Simulation summary

* silicon-I, interstitial Cd, charge +1, spin 1/2, about Td symmetry, nucleus: Si with 4 Si at 2.35 to 2.46 Å and 1 Cd at 2.80 Å, 2.8 Å from the atom with the most spin, mean of 6 alike: r²SCAN on HSE06 geometries (remark: this charge is never the stable one; probably depends on the cell's size; the isotropic part lacks core polarization) isotropic part of the ²⁹Si hyperfine tensor -17.3 MHz, A_dip(²⁹Si) (A∥ = A_iso + 2A_dip) 0.08 MHz
* 4H-silicon carbide, interstitial H neighboring Cl replacing C, 4H polytype, charge +1, spin 1/2, on the quasi-cubic site of C, about C1 symmetry, nucleus: Si with 4 C at 1.87 to 1.90 Å, 3.31 Å from the atom with the most spin: r²SCAN on HSE06 geometries (remark: the isotropic part lacks core polarization) isotropic part of the ²⁹Si hyperfine tensor -63.0 MHz, A_dip(²⁹Si) (A∥ = A_iso + 2A_dip) -2.59 MHz
* α-quartz silicon dioxide, Cu replacing Si, charge -1, spin 1, about C2 symmetry, nucleus: Si with 4 O at 1.60 to 1.62 Å, 5.91 Å from the atom with the most spin, mean of 2 alike: DD-PBE0 on HSE06 geometries (remark: the isotropic part lacks core polarization) isotropic part of the ²⁹Si hyperfine tensor -0.51 MHz, A_dip(²⁹Si) (A∥ = A_iso + 2A_dip) -0.13 MHz
* beta-silicon nitride, Cr replacing Si, charge -1, spin 3/2, about Cs symmetry, nucleus: Si with 4 N at 1.70 to 1.75 Å, 3.13 Å from the atom with the most spin, mean of 2 alike: DD-PBE0 on HSE06 geometries (remark: the isotropic part lacks core polarization) isotropic part of the ²⁹Si hyperfine tensor -10.2 MHz, A_dip(²⁹Si) (A∥ = A_iso + 2A_dip) -0.88 MHz